First-principles data

According to GGA-PBEsol, lanthanum scandium aluminum oxide (LaScAl<sub>2</sub>O<sub>6</sub>) (P4/mmm) (remark: without LO-TO splitting) has a highest optical phonon frequency at Γ of 805 cm^-1. At the PET-OMat-S (machine-learned potential) level, La<sub>8</sub>Y<sub>2</sub>Sb<sub>2</sub>SeS<sub>3</sub> (C2/m) (remark: without LO-TO splitting) shows a highest optical phonon frequency at Γ of 265 cm^-1. According to SevenNet-l3i5 (machine-learned potential), CaSnC<sub>2</sub>O<sub>6</sub> (R-3) (remark: without LO-TO splitting) has a highest optical phonon frequency at Γ of 1360 cm^-1. At the PET-OMAD-S (machine-learned potential) level, Rb<sub>2</sub>SnClBr<sub>5</sub> (I4mm) (remark: without LO-TO splitting) shows a highest optical phonon frequency at Γ of 274 cm^-1. At the MACE-MPA-0 (machine-learned potential) level, In<sub>2</sub>ZnSiO<sub>4</sub> (C2/m) (remark: without LO-TO splitting) shows a highest optical phonon frequency at Γ of 648 cm^-1. At the vdW-DF-cx level, GeCO<sub>4</sub> (I-4) (remark: without LO-TO splitting) shows a highest optical phonon frequency at Γ of 979 cm^-1. At the PET-OMat-S+D3(BJ) (machine-learned potential) level, Cd<sub>5</sub>HgSe<sub>4</sub>Te<sub>2</sub> (P3m1) (remark: without LO-TO splitting) shows a highest optical phonon frequency at Γ of 190 cm^-1. According to GGA-PBEsol, YTaN<sub>2</sub>O (P3<sub>2</sub>21) (remark: without LO-TO splitting) has a highest optical phonon frequency at Γ of 917 cm^-1.